Calculated properties

When an In atom (with a share of the trapped electrons; neighbours O at 2.21, 2.21, 2.24 and 2.29 Å; nearest metal In at 3.14 Å; 1.76 Å from the defect) at an O vacancy (charge 0; the missing O was bonded to 3 In; nearest metals In at 1.8 Å, In at 1.9 Å, In at 2.3 Å, Ga at 3.2 Å and Zn at 3.6 Å) in amorphous InGaZnO4 of low density (4.75 g/cm³) is calculated with DFT-r2SCAN (remark: a learned potential made the glass), the increase in s-electron count within the atomic sphere relative to the same atom without the defect is 0.11. When a Ga atom (with a share of the trapped electrons; neighbours O at 1.84, 1.88 and 1.91 Å; nearest metal In at 2.86 Å; 1.61 Å from the defect) at an O vacancy holding one H (charge -1; as H on metal; the missing O was bonded to 3 In; nearest metals Ga at 1.6 Å, In at 2.1 Å, In at 2.1 Å, In at 2.2 Å and In at 3.9 Å) in amorphous phase of In-Ga-Zn-O with 10:1:1 cation stoichiometry is calculated with DFT-r2SCAN (remark: a learned potential made the glass; it may ionize in a larger cell; metals trap two of the electrons, and in HSE06 such forms are almost never as stable as charge +1), the increase in s-electron count within the atomic sphere relative to the same atom without the defect is 0.07. When an In atom (with a share of the trapped electrons; neighbours O at 2.14, 2.18, 2.33 and 2.60 Å; nearest metal In at 2.81 Å; 4.12 Å from the defect) at interstitial H (charge -1; as a hydroxyl; nearest metals Zn at 2.3 Å, Zn at 2.4 Å, In at 2.5 Å, In at 2.7 Å and In at 3.3 Å) in amorphous In-Ga-Zn oxide (In:Ga:Zn = 2:1:2) is calculated with DFT-r2SCAN (remark: a learned potential made the glass; metals trap two of the electrons, and in HSE06 such forms are almost never as stable as charge +1; includes a lasting rearrangement of the glass), the increase in s-electron count within the atomic sphere relative to the same atom without the defect is 0.15. We ran DFT-r2SCAN on an In atom (with a share of the trapped electrons; neighbours O at 2.12, 2.12, 2.23, 2.33 and 2.64 Å; nearest metal In at 2.78 Å; 3.52 Å from the defect) at interstitial H (charge -1; as a hydroxyl; nearest metals Zn at 2.5 Å, Ga at 2.5 Å, Zn at 2.5 Å, In at 2.6 Å and In at 2.8 Å) in amorphous In-Ga-Zn oxide (In:Ga:Zn = 3:1:1) (remark: a learned potential made the glass; it may ionize in a larger cell; metals trap two of the electrons, and in HSE06 such forms are almost never as stable as charge +1; includes a lasting rearrangement of the glass) and found that its increase in s-electron count within the atomic sphere relative to the same atom without the defect is 0.12. We ran DFT-r2SCAN on an In atom (with a share of the trapped electrons; neighbours O at 2.11, 2.13 and 2.25 Å; nearest metal Zn at 2.76 Å; 2.4 Å from the defect) at interstitial H (charge -1; as a hydroxyl; nearest metals Zn at 2.2 Å, In at 2.4 Å, In at 2.6 Å, In at 2.7 Å and Ga at 3.0 Å) in amorphous phase of In-Ga-Zn-O with 3:1:2 cation stoichiometry (remark: a learned potential made the glass; metals trap two of the electrons, and in HSE06 such forms are almost never as stable as charge +1) and found that its increase in s-electron count within the atomic sphere relative to the same atom without the defect is 0.24. When a Ga atom (with a share of the trapped electrons; neighbours O at 1.91, 1.95 and 2.01 Å; nearest metal Ga at 2.45 Å; 1.63 Å from the defect) at an O vacancy holding one H (charge -1; as H on metal; the missing O was bonded to 3 Ga; nearest metals Ga at 1.1 Å, Ga at 1.6 Å, Ga at 2.5 Å, Ga at 3.1 Å and Ga at 3.4 Å) in amorphous Ga2O3 is calculated with DFT-r2SCAN (remark: a learned potential made the glass; metals trap two of the electrons, and in HSE06 such forms are almost never as stable as charge +1), the increase in s-electron count within the atomic sphere relative to the same atom without the defect is 0.13. We ran DFT-r2SCAN on an In atom (with a share of the trapped electrons; neighbours O at 2.12, 2.16, 2.19 and 2.48 Å; nearest metal Zn at 2.58 Å; 1.81 Å from the defect) at an O vacancy (charge 0; the missing O was bonded to 3 In and 1 Zn; nearest metals In at 1.8 Å, Zn at 1.8 Å, In at 2.2 Å, In at 2.9 Å and Zn at 3.7 Å) in amorphous In-Ga-Zn oxide (In:Ga:Zn = 1:1:2) (remark: a learned potential made the glass) and found that its increase in s-electron count within the atomic sphere relative to the same atom without the defect is 0.13. When a Zn atom (with a share of the trapped electrons; neighbours O at 1.89, 1.98 and 2.04 Å; nearest metal Ga at 2.38 Å; 3.44 Å from the defect) at an O vacancy holding one H (charge -1; as H on metal; the missing O was bonded to 1 In, 2 Ga and 1 Zn; nearest metals Zn at 1.8 Å, In at 2.2 Å, Ga at 2.4 Å, Ga at 3.1 Å and Zn at 3.4 Å) in amorphous phase of In-Ga-Zn-O with 1:2:1 cation stoichiometry is calculated with DFT-r2SCAN (remark: a learned potential made the glass; it may ionize in a larger cell; metals trap two of the electrons, and in HSE06 such forms are almost never as stable as charge +1), the increase in s-electron count within the atomic sphere relative to the same atom without the defect is 0.11. When a Zn atom (with a share of the trapped electrons; neighbours O at 1.95, 1.97 and 2.01 Å; nearest metal In at 2.65 Å; 4.96 Å from the defect) at interstitial H (charge -1; as a hydroxyl; nearest metals Zn at 2.3 Å, In at 2.5 Å, In at 2.6 Å, In at 2.8 Å and In at 2.8 Å) in non-crystalline In-Zn oxide of metal composition In:Zn = 1:1 is calculated with DFT-r2SCAN (remark: a learned potential made the glass; metals trap two of the electrons, and in HSE06 such forms are almost never as stable as charge +1; includes a lasting rearrangement of the glass), the increase in s-electron count within the atomic sphere relative to the same atom without the defect is 0.06. We ran DFT-r2SCAN on a Ga atom (with a share of the trapped electrons; neighbours O at 1.85, 1.89 and 1.97 Å; nearest metal In at 2.64 Å; 1.71 Å from the defect) at an O vacancy (charge 0; the missing O was bonded to 3 In and 1 Ga; nearest metals Ga at 1.7 Å, In at 2.2 Å, In at 2.5 Å, In at 2.6 Å and Zn at 3.1 Å) in amorphous phase of In-Ga-Zn-O with 1:3:2 cation stoichiometry (remark: a learned potential made the glass) and found that its increase in s-electron count within the atomic sphere relative to the same atom without the defect is 0.10. When a Ga atom (with a share of the trapped electrons; neighbours O at 1.84, 1.95 and 1.95 Å; nearest metal Ga at 2.41 Å; 2.42 Å from the defect) at interstitial H (charge -1; as a hydroxyl; nearest metals Ga at 2.3 Å, Ga at 2.4 Å, Ga at 2.4 Å, Ga at 2.9 Å and Ga at 3.0 Å) in amorphous Ga-Zn oxide (Ga:Zn = 5:1) is calculated with DFT-r2SCAN (remark: a learned potential made the glass; metals trap two of the electrons, and in HSE06 such forms are almost never as stable as charge +1), the increase in s-electron count within the atomic sphere relative to the same atom without the defect is 0.07. We ran DFT-r2SCAN on a Zn atom (with a share of the trapped electrons; neighbours O at 1.94, 1.95 and 1.99 Å; nearest metal Zn at 2.58 Å; 2.07 Å from the defect) at an O vacancy (charge 0; the missing O was bonded to 4 Zn; nearest metals Zn at 1.5 Å, Zn at 1.7 Å, Zn at 2.0 Å, Zn at 2.1 Å and Zn at 2.8 Å) in amorphous Ga-Zn oxide (Ga:Zn = 1:5) (remark: a learned potential made the glass) and found that its increase in s-electron count within the atomic sphere relative to the same atom without the defect is 0.05. We ran DFT-r2SCAN on an In atom (with a share of the trapped electrons; neighbours O at 2.11, 2.15, 2.16, 2.25 and 2.35 Å; nearest metal In at 2.72 Å; 3.14 Å from the defect) at interstitial H (charge -1; as a hydroxyl; nearest metals In at 2.6 Å, In at 2.6 Å, In at 2.6 Å, In at 2.8 Å and In at 3.1 Å) in amorphous In-Ga oxide (In:Ga = 3:1) (remark: a learned potential made the glass; it may ionize in a larger cell; metals trap two of the electrons, and in HSE06 such forms are almost never as stable as charge +1; includes a lasting rearrangement of the glass) and found that its increase in s-electron count within the atomic sphere relative to the same atom without the defect is 0.05. We ran DFT-r2SCAN on an In atom (with a share of the trapped electrons; neighbours O at 2.16, 2.18, 2.24, 2.25 and 2.28 Å; nearest metal In at 2.80 Å; 4.8 Å from the defect) at interstitial H (charge -1; as a hydroxyl; nearest metals In at 2.6 Å, In at 2.7 Å, In at 2.8 Å, In at 2.8 Å and Zn at 3.1 Å) in amorphous phase of In-Ga-Zn-O with 4:2:3 cation stoichiometry (remark: a learned potential made the glass; it may ionize in a larger cell; metals trap two of the electrons, and in HSE06 such forms are almost never as stable as charge +1; includes a lasting rearrangement of the glass) and found that its increase in s-electron count within the atomic sphere relative to the same atom without the defect is 0.08. When an In atom (with a share of the trapped electrons; neighbours O at 2.17, 2.20, 2.23, 2.27 and 2.57 Å; nearest metal Ga at 2.82 Å; 1.77 Å from the defect) at an O vacancy (charge 0; the missing O was bonded to 1 In, 1 Ga and 1 Zn; nearest metals Ga at 1.4 Å, In at 1.8 Å, Zn at 2.5 Å, In at 3.5 Å and In at 3.5 Å) in amorphous phase of In-Ga-Zn-O with 1:1:4 cation stoichiometry is calculated with DFT-r2SCAN (remark: a learned potential made the glass), the increase in s-electron count within the atomic sphere relative to the same atom without the defect is 0.08. We ran DFT-r2SCAN on a Ga atom (with a share of the trapped electrons; neighbours O at 1.87, 1.87 and 1.98 Å; nearest metal In at 2.71 Å; 2.09 Å from the defect) at an O vacancy holding one H (charge -1; as H on metal; the missing O was bonded to 1 Ga and 2 Zn; nearest metals Zn at 2.0 Å, Zn at 2.0 Å, Ga at 2.1 Å, In at 2.6 Å and Ga at 3.3 Å) in amorphous In-Ga-Zn oxide (In:Ga:Zn = 5:1:3) (remark: a learned potential made the glass; metals trap two of the electrons, and in HSE06 such forms are almost never as stable as charge +1) and found that its increase in s-electron count within the atomic sphere relative to the same atom without the defect is 0.08. When a Ga atom (with a share of the trapped electrons; neighbours O at 1.84, 1.86 and 1.94 Å; nearest metal Ga at 2.47 Å; 2.68 Å from the defect) at an O vacancy holding one H (charge -1; as H on metal; the missing O was bonded to 1 In, 1 Ga and 2 Zn; nearest metals In at 1.8 Å, Zn at 2.0 Å, Zn at 2.3 Å, Ga at 2.7 Å and Ga at 3.5 Å) in amorphous In-Ga-Zn oxide (In:Ga:Zn = 2:1:1) is calculated with DFT-r2SCAN (remark: a learned potential made the glass; it may ionize in a larger cell; metals trap two of the electrons, and in HSE06 such forms are almost never as stable as charge +1), the increase in s-electron count within the atomic sphere relative to the same atom without the defect is 0.11. We ran DFT-r2SCAN on a Ga atom (with a share of the trapped electrons; neighbours O at 1.86, 1.93 and 1.95 Å; nearest metal Ga at 2.50 Å; 1.68 Å from the defect) at an O vacancy (charge 0; the missing O was bonded to 2 Ga and 1 Zn; nearest metals Ga at 1.3 Å, Ga at 1.7 Å, Zn at 2.3 Å, Ga at 3.1 Å and Zn at 3.1 Å) in amorphous phase of In-Ga-Zn-O with 1:3:6 cation stoichiometry (remark: a learned potential made the glass) and found that its increase in s-electron count within the atomic sphere relative to the same atom without the defect is 0.09.